1. bare Ru(0001) versus amorphous HfO2 with 6.7 OH per nm², initial uptake of tetrakis(dimethylamido)hafnium after the inhibitor iodoethane (100 Pa; a full layer wherever it stays), precursor at 10 Pa: transition-state theory on r2SCAN+rVV10 (no better than guessing on published processes) (remark: this method missed its lab check on sticking probabilities; first steps on ideal surfaces, not a film's selectivity; one patch of a glass that a learned potential made; this approach missed its lab check on selectivity; uptake on HfO2 may be too high; uptake on Ru(0001) may be too high) orders of magnitude by which uptake on Ru(0001) is faster than on HfO₂ at 150 °C -6.9, orders of magnitude by which uptake on Ru(0001) is faster than on HfO₂ at 250 °C -7.6, orders of magnitude by which uptake on Ru(0001) is faster than on HfO₂ at 350 °C -8.0